Simulation summary

* jacutingaite-type HgPd₂Se₃: PET-OMat-S (machine-learned potential) cell volume per atom 22 A^3/atom
* NbFe₃Li₃O₈ in R3̄m, no. 166, ε = +1.5% along [0001], all other strain components zero: PET-OMat-S (machine-learned potential) strain energy 0.995 meV per atom, σ (uniaxial, tension positive) 1.978 GPa
* CuAu3 in Pm-3m: GGA-PBE crystal density 16.19 g cm⁻³, average nearest-neighbor distance 2.874 Å, unit-cell parameter a 4.064 Å, Cu-site bond length averaged over the 12 nearest neighbours 2.874 Å; vs experiment: a = 3.985 Å (cP4)
* Ga₄NP₂As in Amm2, no. 38, at 8 gigapascals: RPBE density of electronic states g(E) within roughly 0.2 eV on either side of the Fermi level 0.073 states/eV per atom
* Ag2CO3 in C2/m, at 7.5 GPa: r²SCAN unit-cell parameter a 9.034 Å, lattice parameter b 5.195 Å, unit-cell parameter c 6.378 Å, crystal density 6.669 g cm⁻³, average nearest-neighbor distance 1.663 Å, minimum first-shell coordination distance d_min of O 1.289 Å; vs experiment: Ag2CO3 (monoclinic, P21/m) at ambient pressure: density = 6.077 g/cm³ (293 K)
* ordered Zr₀.₅Ti₀.₅O₂ in Cmmm, no. 65, biaxially strained by -1.6% in the (100) plane: GGA-PBEsol cell volume per atom 11 A^3/atom
* BiSnSbTe₄, two-dimensional (2D) nanosheet: GGA-PBEsol calculated energy gap 0.7 eV
* NbS2Cl2 in C2/m, -0.8% uniaxial strain along [100]: GLLB-SC electron band mass 1.99 m0
* In3PAsSb in P3m1: GGA-PBE (remark: doubtful) elastic stiffness constant C44 21.04 GPa, Voigt-Reuss-Hill Poisson ratio ν_VRH 0.349, empirically estimated Vickers hardness 2.343 GPa, polycrystalline longitudinal sound velocity 3.600 km/s, polycrystalline transverse sound velocity 1.735 km/s, elastic-constant Debye temperature TD 185.4 K
* ZnPbI₄ in P3m1, no. 156, biaxially strained by +2.4% in the (0001) plane: PBE+D3(BJ) mh* (harmonic average over directions) 0.663 m0, strain energy 5.309 meV per atom, mean biaxial stress (tension positive) 0.967 GPa
* ordered Ta₀.₅Nb₀.₅C in P4/mmm, no. 123: r²SCAN (remark: doubtful) average Fermi velocity 8.946 10⁵ m/s
* GaIn₅P₆ in P4̄m2, no. 115: r²SCAN crystal density 4.637 g cm⁻³, average nearest-neighbor distance 2.514 Å, unit-cell parameter a 4.117 Å, unit-cell parameter c 17.53 Å, P-site bond length averaged over the 4 nearest neighbours 2.525 Å
* In₂O (indium suboxide) in Pn3̄m, no. 224: r²SCAN density of electronic states g(E) within roughly 0.2 eV on either side of the Fermi level 0.469 states/eV per atom
* TaVO5 in Pnma, -2.4% biaxial strain in the (001) plane: r²SCAN electron band mass 0.74 m0
* GaSrLiP₂ in I4̄m2, no. 119, uniaxial strain ∥ [110]: +1%: HSE06@PBE calculated energy gap 1.3 eV
* HfNiO₃ in R3c, no. 161: GGA-PBEsol enthalpy of formation -2.4 eV/atom
* Al₅InSb₆ in P31m, no. 157: MACE-MPA-0+D3(BJ) (machine-learned potential) cell volume per atom 30 A^3/atom
* double perovskite InAgCs₂F₆ in Fm3̄m, no. 225, ε = +3% along [001], all other strain components zero: r²SCAN (remark: doubtful) mh* (harmonic average over directions) 2.117 m0
* In₂Ga₂AsBi₃ in Imm2, no. 44, at 0.5 gigapascals: PBE+D3(BJ) density of electronic states g(E) within roughly 0.2 eV on either side of the Fermi level 0.514 states/eV per atom
* Zr2TiSSe5 in Cm: r2SCAN+D3(BJ) cell volume per atom 24 A^3/atom
* AlRhRuTa in P4mm, no. 99: GGA-PBEsol crystal density 11.90 g cm⁻³, average nearest-neighbor distance 2.608 Å, unit-cell parameter a 2.993 Å, unit-cell parameter c 6.416 Å, Rh-site bond length averaged over the 14 nearest neighbours 2.847 Å
* BC₂N in P222₁, no. 17, at 2 gigapascals: GW (G₀W₀@PBE) calculated energy gap 3.5 eV; vs experiment: BC2N (phase not stated) at ambient pressure: band gap = 2.0 eV
* HfSiO₄ (hafnium silicate) in P2, no. 3, shear strain of +3% between the [001] and [010] directions: GGA-PBEsol (remark: doubtful) mh* (harmonic average over directions) 2.304 m0
* ordered Sc₀.₅Ga₀.₅BN₂ in P4̄2m, no. 111, uniaxial strain ∥ [110]: +0.8%: r2SCANh calculated minimum vertical band gap 3.766 eV